Computed values

Sn(CH$_3$O)$_3$(CH$_3$) + CH$_3$OH → Sn(CH$_3$O)$_4$ + CH$_4$ TS (protolysis, gas phase), singlet path | ωB97X-D3(BJ) | distance between the Sn and C atoms of the bond being broken 2.36 angstrom | breaking-bond Sn-C MBO 0.68 | distance between the H and O atoms of the bond being broken 1.23 angstrom | breaking-bond H-O MBO 0.40 | distance between the Sn and O atoms of the bond being made 2.11 angstrom | Sn–O Mayer bond order (forming bond) 0.51